Computed values

- cubic yttrium oxide, N_O-N_O associate, charge +1, C2 symmetry, atom: one of the defect's two N, with 1 N and 3 Y as neighbours: r2SCAN meta-GGA on-site force constant (stiffest axis, with all other atoms held) 31.5 eV/Å², on-site force constant (middle axis, with all other atoms held) 8.77 eV/Å², on-site force constant (softest axis, with all other atoms held) 3.87 eV/Å²